{"formula": "HfZr₃CN₃", "sg": "P4mm", "case": "Zr-site Pb (next to 6 N), 1 of 12 replaced", "xc": "r²SCAN", "density of states within about 0.4 eV of the Fermi level [states/eV per atom]": 0.266}